At the MS0 level, the (110) surface of Ra2CaSeO6 (space group Fm-3m) (11.7 Å film) shows a calculated minimum direct band gap of 2.154 eV.
According to HSE06, La8SnSb3Te4 (space group #166) has a DOS near E_F (about ±0.4 eV) of 0.324 states/eV per atom.
At the PBEsol level, VIr3 (space group #221) shows a DOS near E_F (about ±0.4 eV) of 0.655 states/eV per atom.
According to optPBE-vdW, neutral antisite iridium on the tantalum sublattice (Ir_Ta) (14-fold site) in Ta8Ir (space group #139) (27 atoms/cell) has a DOS near E_F (about ±0.4 eV) of 0.853 states/eV per atom.
According to r2SCAN, the Au2Cu2Sn3Bi(11-20) surface (space group #156) (10.7 Å thin film) has a surface energy of 0.70 J/m^2.
At the r2SCAN-L level, Ni2Ge (space group #194) shows a DOS near E_F (about ±0.4 eV) of 0.576 states/eV per atom.
According to r2SCAN+D4, a neutral vacancy on the oxygen sublattice (V_O) (site 2 of 4) in CdZn6O7 (space group #5) (28-atom supercell, referenced to the pure elements) has an E_f of 4.24 eV.
According to HSE06, a neutral vacancy on the lanthanum sublattice (V_La) in La2Rh4CuSn3 (space group #115) (30 atoms/cell) has a DOS near E_F (about ±0.4 eV) of 0.425 states/eV per atom.